Simulation summary

amorphous oxide with a metal composition of In:Ga:Zn = 2:1:2, 28 In atoms, undefected host, quenched structure no. 6; LAK on r2SCAN geometries (remark: such values missed their lab check, which had only other elements; a learned potential made the glass); mean abs(C_Q) of In-115 over all sites 187 MHz; average absolute nuclear quadrupole coupling constant (C_Q) of ¹¹⁵In for the 4 sites with 4-fold oxygen coordination 234 MHz; average absolute nuclear quadrupole coupling constant (C_Q) of ¹¹⁵In for the 13 sites with 5-fold oxygen coordination 197 MHz; average absolute nuclear quadrupole coupling constant (C_Q) of ¹¹⁵In for the 11 sites with 6-fold oxygen coordination 158 MHz
amorphous oxide with a metal composition of In:Ga:Zn = 1:3:2, pristine; LAK on r2SCAN geometries (remark: such values missed their lab check, which had only other elements; a learned potential made the glass); ¹¹⁵In C_Q magnitude averaged over sites and over 8 quenched models 206 MHz; mean absolute ¹¹⁵In quadrupolar coupling constant C_Q (minimum of 8 quenched samples) 175 MHz; mean absolute ¹¹⁵In quadrupolar coupling constant C_Q (maximum of 8 quenched samples) 248 MHz; 1σ spread in mean magnitude of C_Q for ¹¹⁵In between 8 independently quenched samples 21 MHz